Computed values

[r2SCAN+rVV10 with HSE06 band edges] 1L Bi2Se3 supported on Cr (100) (remark: the sheet didn't stay whole; this method failed a lab check: a barrier's change between two contacts, against spectra): n-type Schottky barrier height = -0.40 eV
[r2SCAN with hybrid band edges] 4H-SiC–a-Sr0.9Ta0.1O1.15 interface (remark: a learned potential made the glass; this method failed a lab check: barrier for electrons): CBO (Sr0.9Ta0.1O1.15 relative to 4H-SiC) = -0.235 eV
[r2SCAN+rVV10 with HSE06 band edges] IrGe4 (0001) (P3_121) contact on TlI (010) (Cmcm) (remark: this method failed a lab check: a barrier's change between two metals on one substrate): n-type Schottky barrier height = 0.83 eV
[r2SCAN+rVV10 with HSE06 band edges] I-4 Zr3Te(100) on I4/mcm TlInSe2(211) (remark: this method failed a lab check: a barrier's change between two metals on one substrate): n-type Schottky barrier height = 0.17 eV